First-principles data

* Cu2SiTe3 (Cc), temperature: 900, bands: hse06, carriers: holes, doping: 19: AMSET without the carriers' screening of phonons (r²SCAN's bands fitted to HSE06's, with spin-orbit coupling) share of polar phonons in the pure crystal's scattering of holes at 900 K 79 %, rate at which polar phonons scatter holes in the pure crystal at 900 K 23.7 per ps, conductivity with 10¹⁹ holes per cm³ at 900 K by AMSET 130 S/cm, Seebeck coefficient with 10¹⁹ holes per cm³ at 900 K by AMSET 391 μV/K
* ZrI2 (P63/mmc), temperature: 900, bands: hse06, carriers: holes, doping: 19: AMSET without the carriers' screening of phonons (r²SCAN's bands fitted to HSE06's, with spin-orbit coupling) share of polar phonons in the pure crystal's scattering of holes at 900 K 63 %, rate at which polar phonons scatter holes in the pure crystal at 900 K 2.3 per ps, Seebeck coefficient with 10¹⁹ holes per cm³ at 900 K by AMSET 445 μV/K
* Ag2InGaTe4 (No. 82), temperature: 900, bands: hse06, carriers: holes, doping: 19: AMSET without the carriers' screening of phonons (r²SCAN's bands fitted to HSE06's, with spin-orbit coupling) share of polar phonons in the pure crystal's scattering of holes at 900 K 86 %, rate at which polar phonons scatter holes in the pure crystal at 900 K 88.1 per ps, conductivity with 10¹⁹ holes per cm³ at 900 K by AMSET 42 S/cm, Seebeck coefficient with 10¹⁹ holes per cm³ at 900 K by AMSET 415 μV/K
* olivine-type Mg2GeSe4: AMSET without the carriers' screening of phonons (r²SCAN's bands fitted to HSE06's, with spin-orbit coupling) share of polar phonons in the pure crystal's scattering of holes at 900 K 97 %, ratio of the best axis's peak power factor with holes at 900 K by AMSET to the worst axis's at that doping 3.3, peak power factor with holes at 900 K by AMSET along the best axis 6.3 μW/(cm K²), conductivity with 10¹⁹ holes per cm³ at 900 K by AMSET 3 S/cm, mobility with 10¹⁹ holes per cm³ at 900 K by AMSET 2 cm²/(V s)
* Sn3As3P (No. 199), temperature: 900, bands: hse06, carriers: holes, doping: 19: AMSET without the carriers' screening of phonons (r²SCAN's bands fitted to HSE06's, with spin-orbit coupling) share of polar phonons in the pure crystal's scattering of holes at 900 K 68 %, rate at which polar phonons scatter holes in the pure crystal at 900 K 42.8 per ps, conductivity with 10¹⁹ holes per cm³ at 900 K by AMSET 50 S/cm, Seebeck coefficient with 10¹⁹ holes per cm³ at 900 K by AMSET 525 μV/K
* SnGeTe2 (No. 160), temperature: 900, bands: hse06, carriers: holes, doping: 19: AMSET without the carriers' screening of phonons (r²SCAN's bands fitted to HSE06's, with spin-orbit coupling) share of polar phonons in the pure crystal's scattering of holes at 900 K 66 %, rate at which polar phonons scatter holes in the pure crystal at 900 K 79.0 per ps, conductivity with 10¹⁹ holes per cm³ at 900 K by AMSET 98 S/cm, Seebeck coefficient with 10¹⁹ holes per cm³ at 900 K by AMSET 282 μV/K
* AgAu2Ge2Si3P6 (I-42m), temperature: 900, bands: hse06, carriers: holes, doping: 19: AMSET without the carriers' screening of phonons (r²SCAN's bands fitted to HSE06's, with spin-orbit coupling) share of polar phonons in the pure crystal's scattering of holes at 900 K 76 %, rate at which polar phonons scatter holes in the pure crystal at 900 K 49.3 per ps, conductivity with 10¹⁹ holes per cm³ at 900 K by AMSET 63 S/cm, Seebeck coefficient with 10¹⁹ holes per cm³ at 900 K by AMSET 448 μV/K
* Sn3Te2Se (No. 62), temperature: 900, bands: hse06, carriers: holes, doping: 19: AMSET without the carriers' screening of phonons (r²SCAN's bands fitted to HSE06's, with spin-orbit coupling) share of polar phonons in the pure crystal's scattering of holes at 900 K 94 %, rate at which polar phonons scatter holes in the pure crystal at 900 K 106.5 per ps, Seebeck coefficient with 10¹⁹ holes per cm³ at 900 K by AMSET 209 μV/K